First-principles data

r2SCAN meta-GGA run on Bi2RuFeO6 in R3, +1% (0001) biaxial strain finished: net magnetic moment μ = 0.49 μ_B/atom
GGA-PBE run on La2CoSiO6 in P4/mmm finished: net magnetic moment μ = 0.14 μ_B/atom
GGA-PBE run on Ti2NbIr2Ni in Pmma finished: net magnetic moment μ = 0.00 μ_B/atom
r2SCAN meta-GGA run on Rb2SrCo2F8 in R-3m finished: net magnetic moment μ = 0.46 μ_B/atom